crystal  symmetry  functional  remark  result
In$_{2}$Al$_{2}$PSbAs$_{2}$  Pm  PBEsol+D3(BJ)+SOC  -  volume per atom 25.3 A^3/atom
GaAl$_{3}$N$_{3}$As  Pm  HSE06  doubtful: it includes the strain energy of another functional's geometry  formation enthalpy -0.72 eV/atom
niobium monotelluride  P$\bar{6}$m2  PBEsol  without LO-TO splitting  highest Γ-point phonon frequency 239 cm-1
AgAuO$_{2}$  Pmmm  PBEsol  -  electronic DOS in a window of about ±0.2 eV centered on the Fermi energy 0.343 states/eV per atom; average Fermi velocity 3.083 10⁵ m/s